[r2SCAN+rVV10] O-covered Mo(110) (0.50 ML, threefold sites, 2×1), O atom (bonded to 3 Mo of the surface) of reacted N2O (split into N2 (on Mo) and O (on Mo)), coverage 0.89 per nm² (remark: other products may be lower): shortest bond length O-Mo (to the surface) = 2.00 Å, longest bond length O-Mo (to the surface) = 2.06 Å, height above the adsorbate-free surface's top heavy atom = 0.0 Å